| Formula | Functional | Shortest film–substrate distance [Å] | Interface dipole potential [eV] |
|---|---|---|---|
| orthorhombic AuSn4(001) on top of trigonal La2O3(0001) | r2SCAN+rVV10 | 2.12 | 0.803 |